TiZrN (C2/m, no. 12), (010) facet, thickness t = 7.9 Å / PBEsol / surface energy: 2.44 J/m²
NbRuAu (Cmcm), (100) surface, 7.6 Å film / vdW-DF (remark: doubtful: it includes the strain energy of another functional's geometry) / surface energy: 2.03 J/m²
SnCd2GeAs4 (I-42m, no. 121), (100) facet, thickness t = 14.7 Å / LDA (remark: doubtful: it includes the strain energy of another functional's geometry) / surface energy: 0.77 J/m²
NbHf2CN2 (I4mm, no. 107), (100) facet, thickness t = 9.5 Å / vdW-DF3-opt1 (remark: doubtful: it includes the strain energy of another functional's geometry) / surface energy: 3.18 J/m²